Within HSE06+D3(BJ), Te2O3F2 (P-1) (+2% biaxial strain in the (001) plane) is found to have a calculated band gap of 4.80 eV.
Ca2AsPS6 (R3) was studied in HSE06+D3, where its calculated band gap equals 3.46 eV.
In experiments on PbO2 (β, P42/mnm), the optical gap is 1.7 eV. plumbic oxide (I4_1/amd, tetragonal) was studied in revTPSS, where its calculated band gap equals 0.00 eV.
HfNbTi2C4 (Cmmm, orthorhombic) was studied in r²SCAN+SOC, where its calculated band gap equals 0.00 eV.